DFT results

compound & system & theory & distance between the Ir-Ir neighbours that the load stretches most (at 0% strain) [Å] & radius of the largest void, to the nearest nucleus (at 0% strain) [Å] \\
\hline
Σ3 (111)[1-10] symmetric tilt grain boundary in fcc Ir & pulled along its normal at 0 K with the lateral lattice held, 12-site bicrystal 2.7 Å across at its narrowest with boundaries 13 Å apart, 450 eV cutoff, strain counted from the clean bicrystal's length & DFT-r2SCAN & 2.73 & 1.9 \\